Calculated properties

V2TiMoO8 [Cmmm]
functional: SevenNet-0 (machine-learned potential)
lowest q = 0 optical phonon frequency ν_opt (minus sign if imaginary): -50.62 1/cm

NbTa2Hf3C6 [C2/m]
functional: PET-MAD-S 1.6 (machine-learned potential)
lowest q = 0 optical phonon frequency ν_opt (minus sign if imaginary): 95.51 1/cm

Al2CoIr [Fm-3m]
functional: r2SCAN
lowest q = 0 optical phonon frequency ν_opt (minus sign if imaginary): 212.4 1/cm

Ge2BiIn3S8 [C222]
functional: PET-OMat-S (machine-learned potential)
lowest q = 0 optical phonon frequency ν_opt (minus sign if imaginary): -144.6 1/cm

Ni3Pt2CoFe2 [Pmm2]
functional: EAM (force field)
lowest q = 0 optical phonon frequency ν_opt (minus sign if imaginary): 93.59 1/cm

Ga2PdLi [Fm-3m]
functional: MACE-MPA-0 (machine-learned potential)
lowest q = 0 optical phonon frequency ν_opt (minus sign if imaginary): 126.6 1/cm

Hg4Se3Te [P3m1]
functional: SevenNet-0+D3(BJ) (machine-learned potential)
lowest q = 0 optical phonon frequency ν_opt (minus sign if imaginary): 10.06 1/cm

ordered TiSi0.5Ge0.5 [C2/m], biaxial ε∥ = -1%, (001) plane
functional: PBEsol
lowest q = 0 optical phonon frequency ν_opt (minus sign if imaginary): 55.36 1/cm